Simulation summary

gas-phase reaction GaMe2Br → GaMe2 + Br
functional: CCSD(T)//PBE0-D3(BJ)
remark: not checked against measurements
bond dissociation enthalpy at 298 K: 402.7 kJ/mol

alpha-quartz silicon(IV) oxide, defect pair of Hf incorporated on the Si sublattice and the O vacancy, charge +1, spin 1/2, about C1 symmetry, nucleus: Si with 3 O at 1.58 to 1.59 Å, with the most spin
functional: DD-PBE0 on HSE06 geometries
remark: this charge is never the stable one; the isotropic part lacks core polarization
isotropic ²⁹Si hyperfine coupling a: -344 MHz
axial ²⁹Si hyperfine coupling b (A∥ = a + 2b): -31.6 MHz

Zn(C2H5)(acac) adsorbate on Ni(111), acac: acetylacetonate
functional: optB88-vdW//rev-vdW-DF2
remark: the same calculation in rev-vdW-DF2 missed its lab check; some starts fell apart, so it may be short-lived
adsorption energy (negative if bound): -2.00 eV
formation energy (against Zn(s), CH4(g), H2O(g) and H2(g)): 4.79 eV

gas-phase dissociative electron attachment e⁻ + GaMe(OH2) → Ga(OH2)⁻ (as loosely held pieces) + CH3
functional: B2GP-PLYP-D3(BJ)//ωB97X-D3(BJ)
remark: not checked against measurements
thermochemical threshold energy at 0 K: 2.27 eV

gas-phase reaction Se(SiH3)2 → Se(SiH3) + SiH3
functional: r²SCAN-D4//PBE0-D3(BJ)
bond dissociation enthalpy at 298 K: 304.8 kJ/mol

reaction CF3C(O)2CHC(CF3)O* → hfac* + O* on Ir(211), hfac: hexafluoroacetylacetonate
functional: r²SCAN+rVV10//rev-vdW-DF2
remark: not checked against measurements
reaction energy (each species adsorbed separately): -1.04 eV

gas-phase fragmentation reaction [GeH(CF3)]⁺ → [CF3]⁺ + GeH
functional: ωB97M-V//ωB97X-D3(BJ)
remark: not checked against measurements
dissociation energy at 0 K: 2.22 eV

delta′-Ti2N in I41/amd
functional: r2SCAN meta-GGA
lattice constant a: 4.129 Å
lattice constant c: 8.851 Å
observed: a = 4.144, c = 8.787 Å (δ')